First-principles data

Sc8Zr4Co2Ru3Al [Immm] / r²SCAN / density 5.43 g/cm³ / energy above competing phases 64 meV/atom / cohesive energy 5.16 eV/atom / states at Fermi level 0.60 per eV per atom
BiSbO4 [Pnna], (010) facet, slab: large / the study of adsorption in HSE06 (starting from r²SCAN's structures) / adsorption energy of OH by HSE06 2.29 eV
HfSe3 [P21/m], (001) facet / the study of adsorption in HSE06+D4 (starting from r²SCAN+rVV10's structures) / adsorption energy of CO by HSE06+D4 -0.13 eV
ThSbSe [P4/nmm] / r²SCAN / formation energy -1.45 eV per atom
Al [Pm] / r²SCAN / density 2.64 g/cm³ / energy above competing phases 63 meV/atom / cohesive energy 3.53 eV/atom / states at Fermi level 0.36 per eV per atom [experiment: Al (Fm-3m): cohesive energy 3.36 eV per atom (sublimation energy); Al (phase not stated): density 2.7 g/cm³ (293 K, cubic)]
Li3MgMnAl3O8 [R-3m] / r²SCAN+U / formation energy -2.86 eV per atom
Zr2NF2 [P-3m1] / r²SCAN / shear modulus 45 GPa / Young's modulus 112 GPa
chalcopyrite-ordered In0.5Ga0.5As, temperature: 300 / r²SCAN+rVV10 / lattice thermal conductivity along c at 300 K by the Boltzmann equation in r2SCAN 15.42 W/(m K) [experiment: In0.5Ga0.5As (alloy, F-43m): thermal conductivity 0.05 W/(cm K) (polycrystal, lattice part, minimum of the alloy series)]
Dy14In2O23(O2) [P1], (11-1) surface / r²SCAN / surface energy 1.06 J/m²
Sr2N [R-3m], (01-18) surface / r²SCAN+rVV10 / surface energy 0.69 J/m²
Ag5F [P-3m1] / r²SCAN / net magnetic moment 0.00 μB per atom
NaOH [P21/c] / r²SCAN+rVV10 / calculated band gap 4.53 eV
RbCuZrS3 [Pnma], (100) facet / r²SCAN / surface energy 0.33 J/m²
NaBiS2 [P41212], neutral bismuth monovacancy, Bi-rich conditions / r²SCAN / formation energy 3.29 eV
KEr2CuS4 [Cmcm], (001) facet / r²SCAN / surface energy 0.56 J/m²
CsAlGeO4 [P21] / r²SCAN0 / net magnetic moment 0.00 μB per atom
Ir2(SO4)3 [P21/c], (001) facet / r²SCAN / ionization potential 6.98 eV
Ta3Mo2Ni4 [I4/mmm] / r²SCAN / volume 14.1 Å³ per atom
Ba12Zn11PdZr2S28 [Fmm2] / DD-r²SCANH with spin-orbit coupling / calculated band gap 1.97 eV
Sn3Se4S [C2/m] / r²SCAN+rVV10 / volume 32.5 Å³ per atom
Rb3KPd2Te2O10 [P21/m] / r²SCAN / volume 15.3 Å³ per atom
CrMoO4 [P-421m] / r²SCAN+U / volume 10.6 Å³ per atom
Ti2Tl2N [P63/mmc] / r²SCAN / density 10.02 g/cm³ / cohesive energy 4.44 eV/atom / states at Fermi level 0.436 per eV per atom
LiSrLaMg3N4 [C2/m] / r²SCAN / density 4.30 g/cm³ / energy above competing phases 53 meV/atom / cohesive energy 4.08 eV/atom
Nb4V12Au8C11 [P3m1] / r²SCAN / density 10.34 g/cm³ / cohesive energy 5.97 eV/atom / states at Fermi level 0.616 per eV per atom
Ag4Cd2Al3 [R3m] / PBEsol / density 7.96 g/cm³ / energy above competing phases 26 meV/atom / states at Fermi level 0.20 per eV per atom
AgNbO2F2 [Cmmm], (010) facet / r²SCAN / ionization potential 7.25 eV
Cu3GaAl10O18 [P1] / r²SCAN / electrons' distance to the next band at their edge 1.00 eV / holes' least distance to the next band, among the states near their edge 0.00 eV / hole mass in the lightest direction 2.21 mₑ / distance from the holes' edge to the other spin's 0.00 eV / holes' distance to the next band at their edge 0.00 eV
BSCl [P321] / optB86b-vdW / density 2.52 g/cm³ / energy above competing phases 34 meV/atom
MgCdGe2N4 [Pc] / HSE06+D3 / volume 12.1 Å³ per atom
FeRuP [P-62m] / r²SCAN / largest atomic moment 2.89 μB / magnetisation 0.92 T / size of the spin polarisation at Fermi level 57 % / lead of parallel spins over the best other order 11.9 meV per magnetic atom
K3TaTe4 [I-43m] / r²SCAN+rVV10 / volume 37.8 Å³ per atom